DFT results

VCoGa2 in P4/mmm | PET-OMat-S (machine-learned potential) | shear modulus (VRH average): 63.60 GPa | aggregate Young's modulus Y (VRH): 167.4 GPa | second-order elastic constant C11: 238.5 GPa | second-order elastic constant C12: 86.57 GPa | second-order elastic constant C13: 135.5 GPa | second-order elastic constant C33: 175.3 GPa
InGa2P2Sb in Cm | PET-OMAD-S (machine-learned potential) | shear modulus (VRH average): 32.36 GPa | aggregate Young's modulus Y (VRH): 82.80 GPa | polycrystalline Poisson's ratio ν (Hill average): 0.279 | empirically predicted hardness HV: 4.887 GPa | polycrystalline longitudinal elastic wave velocity vl: 4.601 km s⁻¹ | shear sound speed (polycrystalline): 2.547 km s⁻¹
NaBaSrO6I in F-43m | PBEsol | shear modulus (VRH average): 47.94 GPa | aggregate Young's modulus Y (VRH): 121.8 GPa | maximum phonon frequency at Γ (simulation cell): 731.8 cm⁻¹ | polycrystalline Poisson's ratio ν (Hill average): 0.271 | polycrystalline longitudinal elastic wave velocity vl: 5.193 km s⁻¹ | shear sound speed (polycrystalline): 2.911 km s⁻¹
Ba2Li3Ge in R-3m | PET-MAD-S 1.6 (machine-learned potential) (remark: doubtful: it relaxed to a cell whose proportions differ from the given one's by over 8%) | shear modulus (VRH average): 9.81 GPa | aggregate Young's modulus Y (VRH): 24.96 GPa | second-order elastic constant C11: 40.65 GPa | second-order elastic constant C12: 15.53 GPa | second-order elastic constant C13: 9.74 GPa | second-order elastic constant C33: 22.50 GPa
Cd5SnS4Se2 in P-3m1 | SOGGA | shear modulus (VRH average): 33.13 GPa | aggregate Young's modulus Y (VRH): 87.11 GPa | second-order elastic constant C11: 121.3 GPa | second-order elastic constant C12: 55.34 GPa | second-order elastic constant C13: 59.76 GPa | second-order elastic constant C33: 112.3 GPa
Sr2TeI2 in P-3m1 | PET-MAD-S 1.6+D3(BJ) (machine-learned potential) | shear modulus (VRH average): 8.80 GPa | aggregate Young's modulus Y (VRH): 22.53 GPa | second-order elastic constant C11: 34.53 GPa | second-order elastic constant C12: 11.64 GPa | second-order elastic constant C13: 11.58 GPa | second-order elastic constant C33: 20.06 GPa
Sr2Pt2Si3Ge3 in C2 | SevenNet-l3i5 (machine-learned potential) | shear modulus (VRH average): 23.59 GPa | aggregate Young's modulus Y (VRH): 64.84 GPa | maximum phonon frequency at Γ (simulation cell): 382.5 cm⁻¹ | ΔH_mix relative to SrPtGe3 (I4mm) and SrPtSi3 (I4mm): -8.700 meV per atom | polycrystalline Poisson's ratio ν (Hill average): 0.374 | polycrystalline longitudinal elastic wave velocity vl: 4.050 km s⁻¹
Pb3TeO4I2 in Amm2 | PBEsol | shear modulus (VRH average): 23.89 GPa | aggregate Young's modulus Y (VRH): 60.95 GPa | polycrystalline Poisson's ratio ν (Hill average): 0.276 | polycrystalline longitudinal elastic wave velocity vl: 3.086 km s⁻¹ | shear sound speed (polycrystalline): 1.717 km s⁻¹
RbInSnBr6 in P312 | PBEsol | shear modulus (VRH average): 3.16 GPa | aggregate Young's modulus Y (VRH): 8.65 GPa | second-order elastic constant C11: 21.28 GPa | second-order elastic constant C12: 15.88 GPa | second-order elastic constant C13: 8.43 GPa
CaIn2O4 in Fd-3m | SevenNet-l3i5+D3(BJ) (machine-learned potential) | shear modulus (VRH average): 35.26 GPa | aggregate Young's modulus Y (VRH): 96.43 GPa | second-order elastic constant C11: 147.6 GPa | second-order elastic constant C12: 107.8 GPa | second-order elastic constant C44: 51.67 GPa | polycrystalline Poisson's ratio ν (Hill average): 0.367
HfPtGe in P-62m | PET-MAD-S 1.6 (machine-learned potential) (remark: doubtful: the cell is unstable against strain in DFT) | shear modulus (VRH average): 53.16 GPa | aggregate Young's modulus Y (VRH): 144.0 GPa | polycrystalline Poisson's ratio ν (Hill average): 0.354 | polycrystalline longitudinal elastic wave velocity vl: 4.020 km s⁻¹ | shear sound speed (polycrystalline): 1.911 km s⁻¹ | ΘD (elastic): 249.1 K
Cs2K2BeBi2 in R-3m | PET-MAD-S 1.6 (machine-learned potential) | shear modulus (VRH average): 3.30 GPa | aggregate Young's modulus Y (VRH): 9.00 GPa | second-order elastic constant C11: 18.76 GPa | second-order elastic constant C12: 6.88 GPa | second-order elastic constant C13: 6.26 GPa | second-order elastic constant C33: 22.06 GPa
In4P2AsSb in P-42m | r2SCAN | shear modulus (VRH average): 29.07 GPa | aggregate Young's modulus Y (VRH): 74.75 GPa | second-order elastic constant C11: 84.08 GPa | second-order elastic constant C12: 45.25 GPa | second-order elastic constant C13: 45.02 GPa
GaBAsSb in Pmm2 | PET-MAD-S 1.6 (machine-learned potential) | shear modulus (VRH average): 54.31 GPa | aggregate Young's modulus Y (VRH): 132.3 GPa | polycrystalline Poisson's ratio ν (Hill average): 0.218 | empirically predicted hardness HV: 8.200 GPa | polycrystalline longitudinal elastic wave velocity vl: 5.166 km s⁻¹ | shear sound speed (polycrystalline): 3.101 km s⁻¹
MgCuGa in I4mm | MACE-MPA-0 (machine-learned potential) (remark: doubtful: it relaxed to a cell whose proportions differ from the given one's by over 8%) | shear modulus (VRH average): 15.65 GPa | aggregate Young's modulus Y (VRH): 43.11 GPa | second-order elastic constant C11: 70.57 GPa | second-order elastic constant C12: 44.81 GPa | second-order elastic constant C13: 60.05 GPa | second-order elastic constant C33: 70.06 GPa
ZrRuAg2 in I4/mmm | SevenNet-l3i5 (machine-learned potential) | shear modulus (VRH average): 34.79 GPa | aggregate Young's modulus Y (VRH): 95.91 GPa | second-order elastic constant C11: 181.9 GPa | second-order elastic constant C12: 162.2 GPa | second-order elastic constant C13: 88.99 GPa | second-order elastic constant C33: 166.2 GPa
Ba4Ge2SeS7 in P1 | PET-OMat-S (machine-learned potential) | shear modulus (VRH average): 11.55 GPa | aggregate Young's modulus Y (VRH): 30.04 GPa | polycrystalline Poisson's ratio ν (Hill average): 0.300 | polycrystalline longitudinal elastic wave velocity vl: 3.173 km s⁻¹ | shear sound speed (polycrystalline): 1.696 km s⁻¹ | ΘD (elastic): 182.6 K
ZrTa5Al3C3 in Cm | PET-MAD-S 1.6 (machine-learned potential) | shear modulus (VRH average): 98.68 GPa | aggregate Young's modulus Y (VRH): 243.0 GPa | maximum phonon frequency at Γ (simulation cell): 644.0 cm⁻¹ | ΔH_mix relative to Zr2AlC (R3m) and Ta2AlC (R3m): 13.18 meV per atom | polycrystalline Poisson's ratio ν (Hill average): 0.231 | polycrystalline longitudinal elastic wave velocity vl: 5.194 km s⁻¹
LaPdHgGa2 in I-4m2 | SevenNet-l3i5 (machine-learned potential) | shear modulus (VRH average): 13.28 GPa | aggregate Young's modulus Y (VRH): 37.80 GPa | second-order elastic constant C11: 97.71 GPa | second-order elastic constant C12: 68.02 GPa | second-order elastic constant C13: 73.83 GPa | second-order elastic constant C33: 117.5 GPa
MgNi2O3 in C2/m | rigid-ion Morse (force field) | shear modulus (VRH average): 110.5 GPa | aggregate Young's modulus Y (VRH): 276.4 GPa | polycrystalline Poisson's ratio ν (Hill average): 0.250 | polycrystalline longitudinal elastic wave velocity vl: 7.666 km s⁻¹ | shear sound speed (polycrystalline): 4.425 km s⁻¹ | ΘD (elastic): 695.5 K
BAl2PAs2 in I-4m2 | LDA | shear modulus (VRH average): 55.86 GPa | aggregate Young's modulus Y (VRH): 140.5 GPa | second-order elastic constant C11: 178.6 GPa | second-order elastic constant C12: 33.87 GPa | second-order elastic constant C13: 68.12 GPa
BAl3P2Sb2 in Cm | PET-OMat-S (machine-learned potential) | shear modulus (VRH average): 36.68 GPa | aggregate Young's modulus Y (VRH): 93.57 GPa | polycrystalline Poisson's ratio ν (Hill average): 0.276 | empirically predicted hardness HV: 5.539 GPa | polycrystalline longitudinal elastic wave velocity vl: 5.666 km s⁻¹ | shear sound speed (polycrystalline): 3.154 km s⁻¹
BaPb2Br5Cl in Cm | PET-OMat-S (machine-learned potential) | shear modulus (VRH average): 5.52 GPa | aggregate Young's modulus Y (VRH): 14.90 GPa | polycrystalline Poisson's ratio ν (Hill average): 0.350 | polycrystalline longitudinal elastic wave velocity vl: 2.227 km s⁻¹ | shear sound speed (polycrystalline): 1.070 km s⁻¹ | ΘD (elastic): 106.8 K
Hf4V3MoGa4 in I-42m | PET-OMat-S (machine-learned potential) | shear modulus (VRH average): 41.02 GPa | aggregate Young's modulus Y (VRH): 112.2 GPa | maximum phonon frequency at Γ (simulation cell): 268.5 cm⁻¹ | ΔH_mix relative to HfVGa (P4/nmm) and HfMoGa (P4/nmm): -12.90 meV per atom | polycrystalline Poisson's ratio ν (Hill average): 0.368 | polycrystalline longitudinal elastic wave velocity vl: 4.424 km s⁻¹
Sn2SSe3 in C2 | PET-OMat-S (machine-learned potential) | shear modulus (VRH average): 5.87 GPa | aggregate Young's modulus Y (VRH): 14.57 GPa | polycrystalline Poisson's ratio ν (Hill average): 0.240 | polycrystalline longitudinal elastic wave velocity vl: 2.028 km s⁻¹ | shear sound speed (polycrystalline): 1.186 km s⁻¹ | ΘD (elastic): 121.4 K
Hf4RhCd in P4/mmm | PET-MAD-S 1.6 (machine-learned potential) | shear modulus (VRH average): 48.38 GPa | aggregate Young's modulus Y (VRH): 127.2 GPa | second-order elastic constant C11: 168.5 GPa | second-order elastic constant C12: 69.06 GPa | second-order elastic constant C13: 102.1 GPa | second-order elastic constant C33: 142.4 GPa
HfTi2SiC4 in P3m1 | PET-OMat-S (machine-learned potential) | shear modulus (VRH average): 47.96 GPa | aggregate Young's modulus Y (VRH): 130.6 GPa | second-order elastic constant C11: 242.1 GPa | second-order elastic constant C12: 120.3 GPa | second-order elastic constant C13: 130.4 GPa | second-order elastic constant C33: 182.3 GPa
Cs2NaLiZn2O4 in Cm | PBEsol | shear modulus (VRH average): 22.31 GPa | aggregate Young's modulus Y (VRH): 57.41 GPa | polycrystalline Poisson's ratio ν (Hill average): 0.287 | polycrystalline longitudinal elastic wave velocity vl: 3.839 km s⁻¹ | shear sound speed (polycrystalline): 2.099 km s⁻¹
YTlSe2 in P63/mmc | PET-OMAD-S (machine-learned potential) | shear modulus (VRH average): 21.79 GPa | aggregate Young's modulus Y (VRH): 55.76 GPa | second-order elastic constant C11: 68.96 GPa | second-order elastic constant C12: 26.48 GPa | second-order elastic constant C13: 28.67 GPa | second-order elastic constant C33: 74.63 GPa
Ba2ZrPdO6 in Fm-3m | MACE-MPA-0+D3(BJ) (machine-learned potential) | shear modulus (VRH average): 71.87 GPa | aggregate Young's modulus Y (VRH): 184.3 GPa | second-order elastic constant C11: 255.1 GPa | second-order elastic constant C12: 84.14 GPa | second-order elastic constant C44: 64.01 GPa | polycrystalline Poisson's ratio ν (Hill average): 0.282
RbLiZnO2 in C2/m | MACE-MPA-0 (machine-learned potential) | shear modulus (VRH average): 18.43 GPa | aggregate Young's modulus Y (VRH): 49.01 GPa | polycrystalline Poisson's ratio ν (Hill average): 0.329 | polycrystalline longitudinal elastic wave velocity vl: 4.076 km s⁻¹ | shear sound speed (polycrystalline): 2.056 km s⁻¹ | ΘD (elastic): 281.8 K
Li4In3Ga in P4/mmm | PET-OMat-S (machine-learned potential) (remark: doubtful: it relaxed to a cell whose proportions differ from the given one's by over 8%) | shear modulus (VRH average): 18.41 GPa | aggregate Young's modulus Y (VRH): 46.16 GPa | second-order elastic constant C11: 40.60 GPa | second-order elastic constant C12: 26.67 GPa | second-order elastic constant C13: 26.04 GPa | second-order elastic constant C33: 42.07 GPa